Simulation summary

| compound | symmetry | system | method | remark | total magnetic moment change ΔM upon vacancy formation [μ_B] |
|---|---|---|---|---|---|
| V2O5 | P4/n | neutral O vacancy | r2SCAN+U | - | 2 |
| BiAl(BO3)2 | R-3 | neutral O vacancy | r2SCANh | - | 0.00 |
| AgTcO₃ | #167 | v_{O}⁰ center | DFT (r2SCAN) | - | 0.20 |
| Gd₃AuO₆ | #2 | v_{O}⁰ center | DFT (r2SCAN) | - | 0.00 |
| KIr₂O₄ | #59 | v_{O}⁰ center | DFT (r2SCAN) | - | -1.85 |
| KCu₃WS₄ | #4 | v_{Cu}⁰ center | DFT (r2SCAN) | - | 0.59 |
| ZnIn₄As₄Te | #82 | v_{Zn}⁰ center | DFT (r2SCAN) | - | 0.00 |
| Nd₄CuAl₃O₁₂ | #2 | v_{O}⁰ center | DFT (r2SCAN) | 4f moments left out | 0.00 |
| MoB2O4 | I-42d | neutral Mo vacancy | r2SCAN+U | - | 2 |
| Bi2S3 | P21/c | neutral S vacancy | r2SCAN+rVV10 | - | 0.00 |
| ordered In₀.₅Al₀.₅N | #33 | v_{N}⁰ center | DFT (r2SCAN) | - | 0.00 |
| PdTi₂O₆ | #136 | v_{O}⁰ center | DFT (r2SCAN) | - | 0.00 |
| CsCl-type iron rhodium | - | v_{Fe}⁰ center | DFT (r2SCAN) | - | -2.82 |
| TaPt₅Al | #123 | v_{Pt}⁰ center | DFT (r2SCAN) | - | 0.00 |
| PaPt8 | I4/mmm | neutral Pt vacancy | DFT (r2SCAN) | - | 0.00 |
| Zr₂RhB₆ | #55 | v_{Zr}⁰ center | DFT (r2SCAN) | - | 0.00 |
| AgHgRu₂O₇ | #74 | v_{O}⁰ center | DFT (r2SCAN) | - | 0.00 |
| Ba₂AlSe₃ | #12 | v_{Se}⁰ center | r2SCAN+rVV10 | - | 0.00 |
| GaAl2Se3 | P63/mcm | neutral Se vacancy | r2SCAN+D4 | - | 0.00 |
| Sr₃Zn₂As₂S₂ | #166 | v_{S}⁰ center | r2SCAN+rVV10 | - | 0.00 |
| ThSi3N | P-3m1 | neutral N vacancy | DFT (r2SCAN) | - | 0.00 |
| Ti₅MoN₆ | #123 | v_{N}⁰ center | DFT (r2SCAN) | - | 0.00 |
| CuHgZn₂InS₅ | #1 | v_{Cu}⁰ center | DFT (r2SCAN) | - | 0.00 |
| K₇Ga₉S₁₆ | #1 | v_{Ga}⁰ center | r2SCAN+rVV10 | - | 1 |
| ordered Ta₁.₂₅Nb₀.₇₅C | #156 | v_{C}⁰ center | DFT (r2SCAN) | - | 0.00 |
| WMo₃₅N₁₉ | #8 | v_{N}⁰ center | DFT (r2SCAN) | - | 0.00 |
| Cd3InSbTe3 | R3m | neutral Cd vacancy | r2SCAN+rVV10 | - | 0.96 |
| In2Nb4N3 | P-6m2 | neutral In vacancy | DFT (r2SCAN) | - | 0.00 |
| AlGeSe | #166 | v_{Se}⁰ center | r2SCAN+rVV10 | - | 0.00 |
| MgSi₂C₂ | #166 | v_{Si}⁰ center | DFT (r2SCAN) | - | 0.00 |
| Rb2Ga2O(BO3)2 | P21/c | neutral Ga vacancy | DFT (r2SCAN) | - | 1 |
| FeSi-type PtGa | - | v_{Ga}⁰ center | DFT (r2SCAN) | - | 0.00 |